Computed values

Task: estimate the r2SCAN+rVV10, from the elastic constants result for CsIr4Al3Sb (P4/nmm).
Answer: longitudinal sound speed of a polycrystal 3.13 km/s, shear sound speed of a polycrystal 1.87 km/s and Debye temperature from the elastic constants 187 K

Q: What does r2SCAN+rVV10, from the elastic constants give for RbPt3In5Ga (Pmmn)?
A: The longitudinal sound speed of a polycrystal is 2.71 km/s, the shear sound speed of a polycrystal is 1.38 km/s and the Debye temperature from the elastic constants is 154 K.

Task: estimate the r2SCAN+rVV10, from the elastic constants result for SbAs3O6 (P2_12_12_1).
Answer: longitudinal sound speed of a polycrystal 3.45 km/s, shear sound speed of a polycrystal 2.14 km/s and Debye temperature from the elastic constants 264 K

Q: What does r2SCAN+rVV10, from the elastic constants give for AgCu2SbSe4 (I-42m)?
A: The longitudinal sound speed of a polycrystal is 3.81 km/s, the shear sound speed of a polycrystal is 1.71 km/s and the Debye temperature from the elastic constants is 198 K.

Task: estimate the r2SCAN, from the elastic constants result for Sc2Zr5GeSe14 (P-1).
Answer: longitudinal sound speed of a polycrystal 3.59 km/s, shear sound speed of a polycrystal 2.15 km/s and Debye temperature from the elastic constants 224 K

Q: What does r2SCAN, from the elastic constants give for WPt3 (Cm)?
A: The longitudinal sound speed of a polycrystal is 4.74 km/s, the shear sound speed of a polycrystal is 2.47 km/s and the Debye temperature from the elastic constants is 330 K.

Task: estimate the r2SCAN, from the elastic constants result for ZnAl31As31Po (R3m).
Answer: longitudinal sound speed of a polycrystal 5.86 km/s, shear sound speed of a polycrystal 3.36 km/s and Debye temperature from the elastic constants 387 K

Task: estimate the r2SCAN, from the elastic constants result for Tl2HfO3 (P21/m).
Answer: longitudinal sound speed of a polycrystal 2.32 km/s, shear sound speed of a polycrystal 1.30 km/s and Debye temperature from the elastic constants 148 K

Task: estimate the r2SCAN+U, from the elastic constants result for PrBi8Fe7(BO3)16 (R-3).
Answer: longitudinal sound speed of a polycrystal 6.21 km/s, shear sound speed of a polycrystal 3.21 km/s and Debye temperature from the elastic constants 468 K

Q: What does r2SCAN, from the elastic constants give for PbCu16Be7Ge7SiTe32 (P1)?
A: The longitudinal sound speed of a polycrystal is 3.93 km/s, the shear sound speed of a polycrystal is 2.17 km/s and the Debye temperature from the elastic constants is 242 K.

Task: estimate the r2SCAN, from the elastic constants result for MnAl (P-1).
Answer: longitudinal sound speed of a polycrystal 6.39 km/s, shear sound speed of a polycrystal 3.99 km/s and Debye temperature from the elastic constants 534 K

Q: What does r2SCAN, from the elastic constants give for CuTa15Si6N24 (P-62m)?
A: The longitudinal sound speed of a polycrystal is 5.85 km/s, the shear sound speed of a polycrystal is 3.06 km/s and the Debye temperature from the elastic constants is 417 K.

Q: What does r2SCAN, from the elastic constants give for Cs20Li2Cu8TiNb8MoTe40 (C2)?
A: The longitudinal sound speed of a polycrystal is 2.10 km/s, the shear sound speed of a polycrystal is 1.07 km/s and the Debye temperature from the elastic constants is 97 K.